Calculated properties

When ZnSe (F-43m) is measured, the electron mass is 0.134 m_e (conduction band edge). At the AM05+U level, zinc selenide shows an average electron effective mass of 0.13 m_e.